DFT results

formula & case & functional & remark & result \\
\hline
HfO$_2$ in space group Pca2₁ (No. 29) & (101) film, biaxial in-plane strain of +3% & PBEsol & not checked against measurements & a lattice parameter 5.250 Å; b-axis lattice constant 5.168 Å; lattice parameter c 5.053 Å \\
amorphous-phase InGaZnO$_4$ & O atom (bonded to 1 In, 1 Ga and 1 Zn; 3.13 Å from the defect) at interstitial H (charge -1; as H on metal; nearest metals In at 1.9 Å, In at 2.0 Å, Zn at 3.3 Å, Zn at 3.3 Å and Ga at 3.3 Å) & LAK on r²SCAN geometries & such values missed their lab check; a learned potential made the glass; usually not the lowest form at this charge & oxygen-17 quadrupolar coupling C_Q 5.66 MHz \\
reaction Ti(CH3CH(CH3)O)2* → Ti(CH3CH(CH3)O)(CH3C(CH3)O)* + H* on Al-terminated Al3Ti(110) & - & rev-vdW-DF2 & this method missed its lab check; the barrier may be too low, as DFT didn't follow the whole path & activation energy (E$_a$) relative to the adsorbed reactant state 0.89 eV \\
polar orthorhombic (Pca21) ZrO2 with Si on 3.12% of the cation sites and uncompensated vacancies on 3.12% of the O sites & stress-free, one quasi-random Zr31SiO62 cell, uniform polarization reversal through the tetragonal structure & LDA & the same calculation in r2SCAN+rVV10 missed its lab check; real films switch at far lower fields & intrinsic coercive field from the maximum slope of the switching path, forward 10.7 MV/cm; ideal coercive field from the steepest point of the switching energy profile, backward 10.1 MV/cm \\